* CaGaGe in C2/m: DFT-r2SCAN interband ε2 (0.5 eV) 13, interband ε2 (0.75 eV) 14, interband ε2 (1 eV) 15, interband ε2 (1.25 eV) 18, interband ε2 (1.5 eV) 21, interband ε2 (2 eV) 24
* Pd6MnGe in P4/mmm: DFT-r2SCAN interband ε2 (3 eV) 15, interband ε2 (5 eV) 6.6
* L12 Ni3Fe: DFT-r2SCAN interband ε2 (0.5 eV) 15, interband ε2 (0.75 eV) 22, interband ε2 (1 eV) 16, interband ε2 (1.25 eV) 28, interband ε2 (1.5 eV) 40, interband ε2 (2 eV) 31
* Ag4Ba2SbAs3 in P-4m2: DFT-r2SCAN interband ε2 (3 eV) 13, interband ε2 (5 eV) 7.3
* Pd2AgSe3 in P-3m1: DFT-r2SCAN interband ε2 (3 eV) 13, interband ε2 (5 eV) 4.3
* AlIn2PdIr2Zr3 in Amm2: DFT-r2SCAN interband ε2 (0.5 eV) 33, interband ε2 (0.75 eV) 24, interband ε2 (1 eV) 20, interband ε2 (1.25 eV) 31, interband ε2 (1.5 eV) 27, interband ε2 (2 eV) 25
* GaZnRhSc in F-43m: DFT-r2SCAN interband ε2 (3 eV) 9.2, interband ε2 (5 eV) 12
* Ga5Ba3 in P63/mmc: DFT-r2SCAN interband ε2 (0.5 eV) 46, interband ε2 (0.75 eV) 24, interband ε2 (1 eV) 20, interband ε2 (1.25 eV) 27, interband ε2 (1.5 eV) 21, interband ε2 (2 eV) 22
* LaAsTe in P4/nmm: r2SCAN+rVV10 interband ε2 (0.5 eV) 28, interband ε2 (0.75 eV) 25, interband ε2 (1 eV) 10, interband ε2 (1.25 eV) 6.2, interband ε2 (1.5 eV) 4.5, interband ε2 (2 eV) 3.8
* La2NiZn3Ga4 in P-4m2: DFT-r2SCAN interband ε2 (3 eV) 13, interband ε2 (5 eV) 8.2
* Mg4CuGa in C2/c: DFT-r2SCAN interband ε2 (3 eV) 7.2, interband ε2 (5 eV) 1.8
* Mn6FeCo in P4/mmm: DFT-r2SCAN interband ε2 (3 eV) 17, interband ε2 (5 eV) 6.8
* IrMo3Zr2 in P63/mmc: DFT-r2SCAN interband ε2 (3 eV) 23, interband ε2 (5 eV) 14
* Zn9Pd2Ca in I41/amd: DFT-r2SCAN interband ε2 (3 eV) 11, interband ε2 (5 eV) 4.4
* Co2MnV in Fm-3m: DFT-r2SCAN interband ε2 (0.5 eV) 26, interband ε2 (0.75 eV) 27, interband ε2 (1 eV) 16, interband ε2 (1.25 eV) 24, interband ε2 (1.5 eV) 33, interband ε2 (2 eV) 39
* FeZrAs in I4/mmm: DFT-r2SCAN interband ε2 (0.5 eV) 49, interband ε2 (0.75 eV) 32, interband ε2 (1 eV) 25, interband ε2 (1.25 eV) 24, interband ε2 (1.5 eV) 24, interband ε2 (2 eV) 22